First-principles data

CdI2-type silicon disulfide, temperature: 300, bands: hse06, carriers: holes, doping: 19 / strained cells' levels (r²SCAN, without spin-orbit coupling) / hole deformation potential: 4.1 eV
magnesium tetraboride (#62) / strained cells' levels (r²SCAN, without spin-orbit coupling) / hole deformation potential: 1.7 eV
CdCu₂SiTe₂Se₂ (#5), temperature: 300, bands: hse06, carriers: holes, doping: 19 / strained cells' levels (r²SCAN, without spin-orbit coupling) / hole deformation potential: 2.0 eV
InBiSe₃ (#160) / strained cells' levels (r²SCAN, without spin-orbit coupling) / hole deformation potential: 2.8 eV